Simulation summary

| formula | space group | theory | result | measured |
|---|---|---|---|---|
| Zn2Ta2NF11 | C2/c, No. 15 | HSE06 hybrid DFT | net magnetic moment 0.00 μB per atom | - |
| Gd2O3 | R-3m | r2SCAN meta-GGA | calculated band gap 3.91 eV | Gd2O3 (bixbyite, Ia-3): band gap = 5.3 eV |